Simulation summary

Calculations on MnPa₂S₅ in Pbam, #55 with DFT (r2SCAN) yield a net magnetization of 0.00 μB/atom.
Calculations on Cs2CaCdP2 in P-4m2 with r2SCAN+rVV10 shifted to the HSE06 gap yield an ordinary refractive index at 589 nm of 3.04 and a c-axis refractive index at 589 nm of 2.96.